First-principles data

- hydroxylated α-quartz SiO2(0001) (9.7 geminal silanols/nm²), etch step (*O)2SiF2 + HCl(g) + NH3(g) → (*O)SiClF2 + *OH + NH3(g) (HCl breaking the Si-O back bond, with NH3 as the proton's relay), 1.44 nm² cell: HSE06-D3(BJ)//r2SCAN+rVV10 with a ωB97M-V cluster correction (remark: not checked against measurements; a proton is already shared or passed in the adsorbed state) ΔE_ads of the co-adsorbed reactant pair (negative if favorable) -1.45 eV